When an Ir vacancy (VIr) in Sc3IrO6 in R-3 is calculated with r2SCAN, against HSE06's band edges, the depth of the defect's deepest level from the nearer band edge is 1.12 eV.
We ran a hydrogen-like model (on r2SCAN's band mass) on a Zn self-interstitial (Zn_{i}) in LiNbO3-type zinc tin trioxide in R3c (remark: a hydrogen-like estimate) and found that its depth of the defect's deepest level from the nearer band edge is 0.05 eV.
We ran r2SCAN+rVV10, against HSE06's band edges on a P-for-S substitution (PS) in KNaS3 in Cmc21 and found that its depth of the defect's deepest level from the nearer band edge is 0.49 eV, its donor depth below E_c is 1.85 eV and its dopant acceptor ionisation energy from the valence-band edge is 1.98 eV.
When Zn on Ga's site in Ga4GeSb2Te in I-42m is calculated with r2SCAN, against HSE06's band edges, the depth of the defect's deepest level from the nearer band edge is 0.05 eV and the dopant acceptor ionisation energy from the valence-band edge is 0.05 eV.
When Zn on Ga's site in Ga2SnTe in I-42d is calculated with r2SCAN, against HSE06's band edges, the depth of the defect's deepest level from the nearer band edge is 0.04 eV and the dopant acceptor ionisation energy from the valence-band edge is 0.04 eV.
We ran r2SCAN+rVV10, against HSE06's band edges on interstitial Cd (Cd_{i}) in 2H-indium(II) selenide in P63/mmc and found that its depth of the defect's deepest level from the nearer band edge is 0.31 eV.
We ran r2SCAN, against HSE06's band edges on a P-for-S substitution (PS) in monoclinic Cu2SiS3 in Cc and found that its depth of the defect's deepest level from the nearer band edge is 1.15 eV, its acceptor level position above E_v is 1.15 eV, its classical capture barrier is 2.92 eV and its acceptor-related emission peak energy is 1.19 eV.
We ran r2SCAN+rVV10, against HSE06's band edges on As on Se's site in BaIn2Se4 in Fddd and found that its depth of the defect's deepest level from the nearer band edge is 1.13 eV, its donor depth below E_c is 1.93 eV and its dopant acceptor ionisation energy from the valence-band edge is 1.13 eV.
When B on C's site in MgC20N2F28 in P-1 is calculated with r2SCAN+rVV10, against HSE06's band edges, the depth of the defect's deepest level from the nearer band edge is 2.25 eV, the donor depth below E_c is 4.98 eV, the acceptor level position above E_v is 2.81 eV, the classical capture barrier is 2.77 eV and the acceptor-related emission peak energy is 2.33 eV.
We ran r2SCAN, against HSE06's band edges on Lu on the Ta site (LuTa) in lutetium orthotantalate (LuTaO4) in P2/c and found that its depth of the defect's deepest level from the nearer band edge is 1.74 eV.
We ran r2SCAN+rVV10, against HSE06's band edges on interstitial Ag in TeS2 in R-3m and found that its depth of the defect's deepest level from the nearer band edge is 0.16 eV.
When interstitial H (H_{i}) in rhodium triiodide (RhI3) in C2/m is calculated with r2SCAN+rVV10, against HSE06's band edges, the depth of the defect's deepest level from the nearer band edge is 0.90 eV, the donor depth below E_c is 1.00 eV, the acceptor level position above E_v is 1.01 eV and the formation energy of H_i⁺ at the VBM is 0.91 eV.
When an As-for-Se substitution (AsSe) in K3NaSn3Se8 in P4/nbm is calculated with r2SCAN+rVV10, against HSE06's band edges, the depth of the defect's deepest level from the nearer band edge is 1.13 eV, the donor depth below E_c is 2.04 eV and the dopant acceptor ionisation energy from the valence-band edge is 1.13 eV.
When interstitial H (H_{i}) in Tl5Nb2S4Br9 in Immm is calculated with r2SCAN+rVV10, against HSE06's band edges, the depth of the defect's deepest level from the nearer band edge is 1.17 eV, the donor depth below E_c is 1.17 eV, the acceptor level position above E_v is 1.43 eV and the formation energy of H_i⁺ at the VBM is 0.62 eV.
When interstitial H (H_{i}) in Sr2Bi2Se5 in P-3m1 is calculated with r2SCAN+rVV10, against HSE06's band edges, the depth of the defect's deepest level from the nearer band edge is 0.08 eV, the donor depth below E_c is 0.08 eV, the acceptor level position above E_v is 1.16 eV and the formation energy of H_i⁺ at the VBM is 0.42 eV.
When a Ca-for-Zr substitution (CaZr) in Ruddlesden-Popper Ba2ZrO4 in I4/mmm is calculated with r2SCAN, against HSE06's band edges, the depth of the defect's deepest level from the nearer band edge is 1.28 eV.
We ran r2SCAN+rVV10, against HSE06's band edges on interstitial H in B2C18O4F12 in P21/c and found that its depth of the defect's deepest level from the nearer band edge is 0.81 eV, its donor depth below E_c is 1.02 eV and its formation energy of H_i⁺ at the VBM is 0.58 eV.
We ran r2SCAN, against HSE06's band edges on a vanadium-for-In substitution in In2AlN3 in Cmc21 and found that its depth of the defect's deepest level from the nearer band edge is 0.56 eV.
When a Hf-for-Mo substitution (HfMo) in 3R-molybdenum(IV) selenide is calculated with r2SCAN+rVV10, against HSE06's band edges, the depth of the defect's deepest level from the nearer band edge is 0.68 eV.
When interstitial Fe (Fe_{i}) in epsilon-bismuth sesquioxide is calculated with r2SCAN, against HSE06's band edges, the depth of the defect's deepest level from the nearer band edge is 1.50 eV.
When a N-for-O substitution (NO) in orthorhombic barium indium oxide is calculated with r2SCAN+rVV10, against HSE06's band edges, the depth of the defect's deepest level from the nearer band edge is 0.64 eV, the donor depth below E_c is 1.60 eV, the acceptor level position above E_v is 1.55 eV, the classical capture barrier is 0.22 eV and the acceptor-related emission peak energy is 0.81 eV.
When a Ca-for-Hf substitution (CaHf) in ordered Hf0.5Zr0.5O2 in P21/c is calculated with r2SCAN, against HSE06's band edges, the depth of the defect's deepest level from the nearer band edge is 0.90 eV.
When interstitial Ag (Ag_{i}) in bismuth oxysulphide (Bi2O2S) in Pnnm is calculated with r2SCAN, against HSE06's band edges, the depth of the defect's deepest level from the nearer band edge is 0.17 eV.
When Pd on Ag's site in Ag3Cu3P2S8 in P1 is calculated with r2SCAN, against HSE06's band edges, the depth of the defect's deepest level from the nearer band edge is 1.15 eV and the dopant acceptor ionisation energy from the valence-band edge is 1.19 eV.